Calculated properties

r2SCAN gives triclinic Al6BrHNa8O26Si6 (#1) a hole self-trapping energy of 1.82 eV and a self-trapped hole level depth of 3.69 eV.
r2SCAN+rVV10 predicts that orthorhombic CuRbSe (#62) has a formation energy of -0.8 eV/atom.
PBEsol gives hexagonal B64Hf15Mg15MoNa (#191) a volume per atom of 10 Å3/atom.
r2SCAN gives hexagonal Be2LuPt3 (#191) a volumetric mass density of 14.74 g/cm³, an energy relative to competing phases of -24 meV per atom, a cohesive energy of 5.84 eV/atom and a density of states at the Fermi level of 0.22 per eV per atom.